Within r²SCAN, Li6Zn3B4O12 [P-1, #2] (remark: may include the filling of a band) is found to have a deintercalation potential of the least strongly bound Li atom of 4.66 V and an E_b of the most loosely bound Li atom of 4.66 eV. garnet Nd3Li3Te2O12 was studied in r²SCAN (remark: may include the filling of a band), where its deintercalation potential of the least strongly bound Li atom equals 5.88 V and its E_b of the most loosely bound Li atom equals 5.88 eV. Within r²SCAN, LiGeBO4 [I-4, #82] (remark: may include the filling of a band) is found to have a deintercalation potential of the least strongly bound Li atom of 6.10 V and an E_b of the most loosely bound Li atom of 6.10 eV.